Within PBEsol, a thin (101)-oriented layer of WSi (~11 Å thick, outermost Si replaced by Al) is found to have a WF of 4.6 eV.

The (101) surface plane of MgTaN2 [I41/amd] (11.5 Å thick) was studied in rev-vdW-DF2, where its WF equals 3.3 eV.

The (100) surface plane of Pt3Cu4 [I4/mmm] (4.1 Å thick) was studied in BEEF-vdW, where its WF equals 5.1 eV.

Within PBEsol, the (100) surface plane of NbMo2Al8 [C2/m] (9.1 Å thick) is found to have a WF of 4.0 eV.

The (100) surface plane of ThPt2B2C [I4/mmm] (3.8 Å thick) was studied in SOGGA, where its WF equals 4.4 eV.

Within r2SCAN+D3(BJ), the (001) surface plane of Sc6Ru5Sn [Immm] (20.3 Å thick) is found to have a WF of 4.0 eV.

Within r2SCAN, the (11-20) surface plane of BaMg2Zn2Ge2 [R-3m] (8.9 Å thick) is found to have a WF of 3.5 eV.

Within r2SCAN+SOC, the (010) surface of Na6CdGe2 [C2/m] (5.2 Å film) is found to have a WF of 2.3 eV.

The (11-20) surface plane of SrRhZnIn [R3m] (6.6 Å thick) was studied in r2SCAN, where its WF equals 3.4 eV.

Within PBEsol, the (100) surface plane of Pd5Zn2Al [I4/mmm] (4.0 Å thick) is found to have a WF of 4.7 eV.

Within HSE06, the (10-10) surface of Sc2ZrO [P63/mmc] (13.6 Å film) is found to have a WF of 2.8 eV.

Within HSE06, a thin (110)-oriented layer of Ca3Pd2Au (~7 Å thick, outermost Au replaced by Hg) is found to have a WF of 3.0 eV.